DFT results

Q: What does hybrid DFT (HSE06) give for orthorhombic Bi₃Rh (space group Pnma, No. 62) (relaxed using the r2SCAN functional, b the shortest axis and c the longest) (remark: without dispersion, so weakly bound layers or chains may lie too far apart)?
A: The mean Fermi velocity vF is 5.79 ×10⁵ m/s.

Task: estimate the DFT (r2SCAN) result for BaCuSb (space group P63/mmc) (r2SCAN structure) (remark: without dispersion, so weakly bound layers or chains may lie too far apart; its Fermi surface is small, so slight doping could change this greatly; it has a gap, or nearly one, in some functional, so may be no metal).
Answer: mean Fermi velocity vF 3.41 ×10⁵ m/s

Q: What does DFT (r2SCAN) give for orthorhombic C₂ReY₂ (space group Pnma, No. 62) (relaxed using the r2SCAN functional, b the shortest axis and c the longest)?
A: The mean Fermi velocity vF is 3.65 ×10⁵ m/s.

Q: What does r²SCAN with spin–orbit coupling give for monoclinic In₉Ni₁₃ (space group C2/m, No. 12) (r2SCAN-relaxed structure, b < c < a)?
A: The mean Fermi velocity vF is 3.33 ×10⁵ m/s.

Task: estimate the DFT-PBEsol result for hexagonal PRuZr (structure optimized with r2SCAN).
Answer: mean Fermi velocity vF 2.63 ×10⁵ m/s

Q: What does DFT (r2SCAN) give for tetragonal B₂Ru₅Ta₃ (space group P4/mbm, No. 127) (structure optimized with r2SCAN)?
A: The mean Fermi velocity vF is 5.75 ×10⁵ m/s.

Task: estimate the hybrid DFT (HSE06) result for orthorhombic BePd₃ (space group Cmcm, No. 63) (r2SCAN cell and atomic positions, with b > c > a).
Answer: mean Fermi velocity vF 9.19 ×10⁵ m/s

Task: estimate the LAK result for La4Sb3 (space group I-43d) (r2SCAN structure) (remark: without dispersion, so weakly bound layers or chains may lie too far apart).
Answer: mean Fermi velocity vF 2.34 ×10⁵ m/s

Q: What does r²SCAN with spin–orbit coupling give for LiPdGa2 (space group Fm-3m) (r2SCAN structure)?
A: The mean Fermi velocity vF is 12.0 ×10⁵ m/s.

Task: estimate the LAK result for cubic AuInLi₂ (space group F-43m, No. 216) (structure optimized with r2SCAN).
Answer: mean Fermi velocity vF 11.9 ×10⁵ m/s

Task: estimate the LAK result for tetragonal Pt₂Si₂Y (space group I4/mmm, No. 139) (structure optimized with r2SCAN).
Answer: mean Fermi velocity vF 6.21 ×10⁵ m/s

Q: What does hybrid DFT (HSE06) give for L12 Ag₃Mg (structure optimized with r2SCAN)?
A: The mean Fermi velocity vF is 15.4 ×10⁵ m/s.